a learned potential, harmonic, on a structure that the potential relaxed and DFT didn't predicts that monoclinic HfZr2TiPt4 [Pm, no. 6] has a lowest optical phonon at Γ (negative if imaginary) by a learned potential of 70 cm⁻¹, a highest phonon at Γ without the LO shift by a learned potential of 246 cm⁻¹, a lowest phonon among the waves that double the cell (negative if imaginary) by a learned potential of 33 cm⁻¹, a most imaginary phonon (negative, or 0 if there is none) by a learned potential of 0 cm⁻¹, a top of the phonon spectrum by a learned potential of 251 cm⁻¹ and a mean phonon frequency by a learned potential of 138 cm⁻¹.
a learned potential, harmonic, on a structure that the potential relaxed and DFT didn't predicts that Au [P-3c1] has a lowest optical phonon at Γ (negative if imaginary) by a learned potential of 8 cm⁻¹, a highest phonon at Γ without the LO shift by a learned potential of 160 cm⁻¹, a lowest phonon among the waves that double the cell (negative if imaginary) by a learned potential of 4 cm⁻¹, a most imaginary phonon (negative, or 0 if there is none) by a learned potential of 0 cm⁻¹, a top of the phonon spectrum by a learned potential of 163 cm⁻¹ and a mean phonon frequency by a learned potential of 96 cm⁻¹.
a learned potential, harmonic, on a structure that the potential relaxed and DFT didn't gives BaSrGaSbO6 [F-43m] a lowest optical phonon at Γ (negative if imaginary) by a learned potential of 20 cm⁻¹, a highest phonon at Γ without the LO shift by a learned potential of 805 cm⁻¹, a lowest phonon among the waves that double the cell (negative if imaginary) by a learned potential of 88 cm⁻¹, a most imaginary phonon (negative, or 0 if there is none) by a learned potential of 0 cm⁻¹, a top of the phonon spectrum by a learned potential of 805 cm⁻¹ and a mean phonon frequency by a learned potential of 319 cm⁻¹.
a learned potential, harmonic, on a structure that the potential relaxed and DFT didn't gives monoclinic LaMg11Zn [C2/m, no. 12] (element: La) a lowest optical phonon at Γ (negative if imaginary) by a learned potential of 50 cm⁻¹, a highest phonon at Γ without the LO shift by a learned potential of 336 cm⁻¹, a lowest phonon among the waves that double the cell (negative if imaginary) by a learned potential of 47 cm⁻¹, a most imaginary phonon (negative, or 0 if there is none) by a learned potential of 0 cm⁻¹, a top of the phonon spectrum by a learned potential of 344 cm⁻¹ and a mean phonon frequency by a learned potential of 167 cm⁻¹.
a learned potential, harmonic, on a structure that the potential relaxed and DFT didn't gives tetragonal ScTaCN [P4/nmm, no. 129] a lowest optical phonon at Γ (negative if imaginary) by a learned potential of 131 cm⁻¹, a highest phonon at Γ without the LO shift by a learned potential of 637 cm⁻¹, a lowest phonon among the waves that double the cell (negative if imaginary) by a learned potential of 67 cm⁻¹, a most imaginary phonon (negative, or 0 if there is none) by a learned potential of 0 cm⁻¹, a top of the phonon spectrum by a learned potential of 690 cm⁻¹ and a mean phonon frequency by a learned potential of 395 cm⁻¹.
a learned potential, harmonic, on a structure that the potential relaxed and DFT didn't gives monoclinic SnSbSeSF [C2/m, no. 12] a lowest optical phonon at Γ (negative if imaginary) by a learned potential of 11 cm⁻¹, a highest phonon at Γ without the LO shift by a learned potential of 373 cm⁻¹, a lowest phonon among the waves that double the cell (negative if imaginary) by a learned potential of -12 cm⁻¹, a most imaginary phonon (negative, or 0 if there is none) by a learned potential of -12 cm⁻¹ and a top of the phonon spectrum by a learned potential of 397 cm⁻¹.
a learned potential, harmonic, on a structure that the potential relaxed and DFT didn't gives rhombohedral CuSn2SbTe4 [R3m, no. 160] a lowest optical phonon at Γ (negative if imaginary) by a learned potential of 25 cm⁻¹, a highest phonon at Γ without the LO shift by a learned potential of 169 cm⁻¹, a lowest phonon among the waves that double the cell (negative if imaginary) by a learned potential of 5 cm⁻¹, a most imaginary phonon (negative, or 0 if there is none) by a learned potential of 0 cm⁻¹, a top of the phonon spectrum by a learned potential of 170 cm⁻¹ and a mean phonon frequency by a learned potential of 89 cm⁻¹.
a learned potential, harmonic, on a structure that the potential relaxed and DFT didn't gives monoclinic tungstia [P2_1/c, no. 14] a lowest optical phonon at Γ (negative if imaginary) by a learned potential of 54 cm⁻¹, a highest phonon at Γ without the LO shift by a learned potential of 1081 cm⁻¹, a lowest phonon among the waves that double the cell (negative if imaginary) by a learned potential of 46 cm⁻¹, a most imaginary phonon (negative, or 0 if there is none) by a learned potential of 0 cm⁻¹, a top of the phonon spectrum by a learned potential of 1081 cm⁻¹ and a mean phonon frequency by a learned potential of 412 cm⁻¹.
a learned potential, harmonic, on a structure that the potential relaxed and DFT didn't predicts that orthorhombic BaInO [Pmma, no. 51] has a lowest optical phonon at Γ (negative if imaginary) by a learned potential of 31 cm⁻¹, a highest phonon at Γ without the LO shift by a learned potential of 382 cm⁻¹, a lowest phonon among the waves that double the cell (negative if imaginary) by a learned potential of 13 cm⁻¹, a most imaginary phonon (negative, or 0 if there is none) by a learned potential of 0 cm⁻¹, a top of the phonon spectrum by a learned potential of 390 cm⁻¹ and a mean phonon frequency by a learned potential of 137 cm⁻¹.
a learned potential, harmonic, on a structure that the potential relaxed and DFT didn't predicts that orthorhombic aluminium orthovanadate [Cmmm, no. 65] has a lowest optical phonon at Γ (negative if imaginary) by a learned potential of -510 cm⁻¹, a highest phonon at Γ without the LO shift by a learned potential of 837 cm⁻¹, a lowest phonon among the waves that double the cell (negative if imaginary) by a learned potential of -495 cm⁻¹, a most imaginary phonon (negative, or 0 if there is none) by a learned potential of -510 cm⁻¹ and a top of the phonon spectrum by a learned potential of 882 cm⁻¹.
a learned potential, harmonic, on a structure that the potential relaxed and DFT didn't predicts that tetragonal Na4Li2Fe3P4O16 [I-42d, no. 122] has a lowest optical phonon at Γ (negative if imaginary) by a learned potential of 43 cm⁻¹, a highest phonon at Γ without the LO shift by a learned potential of 1139 cm⁻¹, a lowest phonon among the waves that double the cell (negative if imaginary) by a learned potential of 46 cm⁻¹, a most imaginary phonon (negative, or 0 if there is none) by a learned potential of 0 cm⁻¹, a top of the phonon spectrum by a learned potential of 1143 cm⁻¹ and a mean phonon frequency by a learned potential of 436 cm⁻¹.
a learned potential, harmonic, on a structure that the potential relaxed and DFT didn't gives MgTe [P6422] a lowest optical phonon at Γ (negative if imaginary) by a learned potential of 22 cm⁻¹, a highest phonon at Γ without the LO shift by a learned potential of 308 cm⁻¹, a lowest phonon among the waves that double the cell (negative if imaginary) by a learned potential of 17 cm⁻¹, a most imaginary phonon (negative, or 0 if there is none) by a learned potential of 0 cm⁻¹, a top of the phonon spectrum by a learned potential of 312 cm⁻¹ and a mean phonon frequency by a learned potential of 152 cm⁻¹.